- Pnma antimony selenide (100)/Fm-3m potassium iodide (110) interface: r²SCAN+rVV10 work of separation (WoS) 0.187 J m⁻², minimum interfacial distance 3.37 Å, potential step due to the interface dipole 0.281 eV
- Fd-3m LuRh2(111) on Fm-3m Au(111): r²SCAN+rVV10 work of separation (WoS) 3.33 J m⁻², minimum interfacial distance 2.77 Å, contact potential -1.55 eV
- Pnma dinickel germanide (001)/I-42m Cu2HgGeS4(110) interface: r²SCAN+rVV10 minimum interfacial distance 2.18 Å, potential step due to the interface dipole -0.483 eV
- P4/mmm NbIr(110)/P6_3mc zinc sulfide (10-10) [4H polytype] interface: r²SCAN+rVV10 (remark: this method failed a lab check: work of separation) work of separation (WoS) 1.99 J m⁻²